Computed values

With r²SCAN, we obtain for La on Al's site next to Zr on Al's site in α-Al2O3 in R-3c (in its lowest form at each charge) (remark: the supercell may bias an open shell's anisotropy; not checked against measurements) a biaxial strain coefficient of the formation energy, (001) plane, tensile strain positive, charge state q = 0 of -1018 meV/% and a ∂E_form/∂ε for [100] uniaxial loading with free lateral relaxation, tensile strain positive, charge 0 of -359 meV/%.

Calculations on a pair made of W substituting for Hf and Ca substituting for Hf in monoclinic hafnia in P21/c (most stable configuration of each charge state) with DD-r²SCAN (remark: the supercell may bias an open shell's anisotropy; not checked against measurements) yield a dE_f/dε_∥ ((001) biaxial strain, tension positive, charge state -1, E_F = E_VBM) of -89 meV/% and a formation energy change per unit tensile strain under [100] uniaxial stress, q = -1, E_F at the valence band maximum of -70 meV/%.